[PET-MAD-S 1.6 (machine-learned potential)] ordered MgSe₀.₄Te₀.₆ (No. 12), +1.12% shear strain between [100] and [010]: strain energy per atom = 0.280 meV per atom, σ_shear = 0.358 GPa
[optB88-vdW] InAlPSb (No. 25), +2.25% uniaxial strain along [100], other dimensions held: strain energy per atom = 4.280 meV per atom, stress along the uniaxial loading direction (positive for tension) = 2.091 GPa
[PET-OMAD-S (machine-learned potential)] TaVN₂ (No. 187), +2% biaxial strain in the (0001) plane, other dimensions held: strain energy per atom = 16.66 meV per atom, mean in-plane stress σ_∥ (positive = tensile) = 13.39 GPa
[MACE-MPA-0 (machine-learned potential)] Cu2InGaO4 (P-3m1), -1% uniaxial strain along [0001]: strain energy per atom = 1.120 meV per atom, stress along the uniaxial loading direction (positive for tension) = -2.796 GPa
[PBE+D3(BJ)] HfSSe (No. 156), +1.5% shear strain between [1-100] and [11-20]: strain energy per atom = 0.860 meV per atom, σ_shear = 0.802 GPa
[PBE] SnOS (No. 198), +2% uniaxial strain along [110]: strain energy per atom = 0.727 meV per atom, stress along the uniaxial loading direction (positive for tension) = 0.668 GPa
[SevenNet-l3i5 (machine-learned potential)] Ti7NiSi8 (Cm), -1.5% biaxial strain in the (001) plane: strain energy per atom = 4.090 meV per atom, mean in-plane stress σ_∥ (positive = tensile) = -3.001 GPa
[MACE-MPA-0 (machine-learned potential)] NbRu₄MoC₆ (No. 187), +4.5% uniaxial strain along [0001]: strain energy per atom = 32.25 meV per atom, stress along the uniaxial loading direction (positive for tension) = 23.54 GPa
[PBE] zirconium(IV) oxide (No. 137), -2.4% biaxial strain in the (001) plane: strain energy per atom = 23.17 meV per atom, mean in-plane stress σ_∥ (positive = tensile) = -13.71 GPa
[PET-OMat-S (machine-learned potential)] orthorhombic calcium dibromide, +1% uniaxial strain along [010]: strain energy per atom = 0.375 meV per atom, stress along the uniaxial loading direction (positive for tension) = 0.114 GPa
[PBEsol] molybdenum monophosphide (No. 194), -3% uniaxial strain along [1-100]: strain energy per atom = 11.59 meV per atom, stress along the uniaxial loading direction (positive for tension) = -8.800 GPa
[SevenNet-0 (machine-learned potential)] HfAgGa2 (P4/mmm), -1.5% biaxial strain in the (001) plane: strain energy per atom = 2.520 meV per atom, mean in-plane stress σ_∥ (positive = tensile) = -1.554 GPa
[WC] ordered In₀.₅Al₀.₅N (No. 156), -0.8% biaxial strain in the (0001) plane: strain energy per atom = 1.659 meV per atom, mean in-plane stress σ_∥ (positive = tensile) = -2.600 GPa
[PET-MAD-S 1.6 (machine-learned potential)] Hf₂ZrTiSi₄ (No. 6), +1.5% shear strain between [010] and [001]: strain energy per atom = 1.457 meV per atom, σ_shear = 1.917 GPa
[PBEsol] ReO3-type tungstia, -2% uniaxial strain along [110]: strain energy per atom = 4.091 meV per atom, stress along the uniaxial loading direction (positive for tension) = -4.612 GPa
[Stillinger-Weber (force field)] CdZn₂S₂Se (No. 156), +1.2% biaxial strain in the (0001) plane: strain energy per atom = 2.735 meV per atom, mean in-plane stress σ_∥ (positive = tensile) = 1.646 GPa